Calculated properties

Compound & System & Functional & Remark & Result \\
\hline
P impurity at the Σ9 (114)[1-10] symmetric tilt grain boundary in body-centered cubic W & one segregated atom for every 0.85 nm² of boundary & r2SCAN & this method missed its lab check & min E_seg vs. substitutional solute in bulk W (E_seg < 0: segregation favored) -3.01 eV \\
amorphous 1:1:4 indium-gallium-zinc oxide & O atom (bonded to 4 Zn; 3.05 Å from the defect) at an O vacancy (charge +2; the missing O was bonded to 4 Zn; nearest metals Zn at 2.0 Å, Zn at 2.1 Å, Zn at 2.2 Å, Zn at 2.8 Å and Zn at 3.3 Å) & HSE06 on r²SCAN geometries & such values missed their lab check; a learned potential made the glass & ¹⁷O quadrupolar coupling constant C_Q 2.66 MHz \\